At the HSE06 on r2SCAN geometries level, an O atom (bonded to 1 In, 1 Ga and 2 Zn; to 1 In, 1 Ga and 1 Zn without the defect; 3.15 Å from the defect) at interstitial H (charge -1; as a hydroxyl; nearest metals Zn at 2.2 Å, Ga at 2.4 Å, Ga at 2.6 Å, In at 2.7 Å and Ga at 3.1 Å) in amorphous InGaZnO4 (remark: such values missed their lab check; a learned potential made the glass; the structure isn't a minimum in HSE06; metals trap two of the electrons, and in HSE06 such forms are almost never as stable as charge +1; includes a lasting rearrangement of the glass; the sign means little, as η is near 1) shows a C_Q(¹⁷O) of -2.85 MHz.
According to r2SCAN+rVV10 on rev-vdW-DF2 geometries, an ordered monolayer of the sulfonic acid C4H10O3S (R-SO3H → RSO3* + ½ H2, R = butyl) on clean Ru(0001) (remark: not checked against measurements; a small difference, which magnifies errors) has a differential reaction energy per molecule from 3.17 to 3.97 molecules/nm² (negative = favorable) of -2.3 eV and a differential reaction energy per molecule from 3.97 to 4.54 molecules/nm² (negative = favorable) of -2.8 eV.
At the transition-state theory on HSE06-D3(BJ)//r2SCAN+rVV10 with a CCSD(T) cluster correction level, the reaction O-SiH2(NEt2)* + NH2 → O-SiH(NEt2)* + NH3 (hydrogen abstraction by a radical; following O-H* + SiH2(NEt2)2 → O-SiH2(NEt2)* + HNEt2; the grafted Si is bonded to one O of the surface) on SiO2(101) (α-cristobalite, 4.9 single silanols/nm²) (lateral cell size 1.63 nm²) (remark: not checked against measurements; depends by tenths of an eV on whether the radical is hydrogen-bonded; depends on whether the radical takes a hydrogen bond) shows a log10 of the barrier-crossing rate in s⁻¹ per vacant site from the gas phase at 100 °C and 1 Torr of 2.2, a log10 of the barrier-crossing rate in s⁻¹ per vacant site from the gas phase at 200 °C and 1 Torr of 2.2, a log10 of the barrier-crossing rate in s⁻¹ per vacant site from the gas phase at 300 °C and 1 Torr of 2.2, a log10 of the barrier-crossing rate in s⁻¹ per vacant site from the gas phase at 400 °C and 1 Torr of 2.2, a base-10 log of the elementary-step rate constant, in s⁻¹, from the adsorbed initial state at 100 °C of 8.5 and a base-10 log of the elementary-step rate constant, in s⁻¹, from the adsorbed initial state at 200 °C of 9.2.
According to transition-state theory on RPBE//r2SCAN+rVV10, the reaction SiH2CH3* → SiH(CH3)* + H* (decomposition of an adsorbed fragment; the group's H moves to a surface Si atom that is bonded to its site, and its Si atom bonds to a surface Si atom that is bonded to its site) at neighbouring atoms of two dimers in one row (Si-SiH2CH3 and Si-H) on otherwise unpassivated Si(001)-(2×1) (lateral cell area of 2.36 nm²) (remark: r2SCAN+rVV10 missed its lab check on barriers; a bare dimer is flat rather than buckled in some state) has a base-10 logarithm of the barrier-crossing rate constant in s⁻¹ at 400 °C of 8.4, a base-10 logarithm of the barrier-crossing rate constant in s⁻¹ at 600 °C of 9.3, a base-10 logarithm of the barrier-crossing rate constant in s⁻¹ at 800 °C of 9.8 and a base-10 logarithm of the barrier-crossing rate constant in s⁻¹ at 1000 °C of 10.1.
At the DFT (r2SCAN) level, interstitial C (C_i) diffusion in o-HfO2 (space group Pca21) (path: the lowest for long-range travel along one line, charge +4) (remark: a rival form or path lies close; not checked against measurements) shows a lowest principal value of the elastic dipole difference, saddle point minus orientation-averaged ground state (positive = expansive) of -11.5 eV, an intermediate principal value of the saddle-point elastic dipole tensor relative to the orientation-averaged ground state (positive = expansive) of -7.6 eV and a largest eigenvalue of ΔPij = Pij(saddle) − ⟨Pij(ground state)⟩ averaged over orientations (positive for lattice expansion) of 7.8 eV.
According to CCSD(T)//ωB97X-D3(BJ), the gas-phase dissociative electron attachment e⁻ + Te(OH)(OEt) → Te(OH) + OEt⁻ (remark: not checked against measurements) has a thermochemical threshold at 0 K of 0.80 eV.